DFT results

* ordered CaSn₀.₅Ge₀.₅S₂ (P2/m), at the lattice parameters of Ca₂SnGeSe₄: DFT-r2SCAN (remark: without LO-TO splitting) highest zone-center phonon frequency 233 cm-1
* YCuIn (P6₃/mmc): AM05 volume 20.9 Å³/atom
* Ni₉Cu₂Ag (C2/m): DFT-HSE06 density of states within about 0.4 eV of the Fermi level 0.249 states/eV per atom, spin polarisation near the Fermi level -9.13 %, largest spin moment on one atom 1.088 μB
* Cu2HgTiS4 (I-42m): PBE0 calculated smallest direct gap 2.183 eV